Task: estimate the r2SCAN result for triclinic cobalt zirconium oxide (CoZr7O16) (space group P1, no. 1).
Answer: theoretical electronic band gap 0.9 eV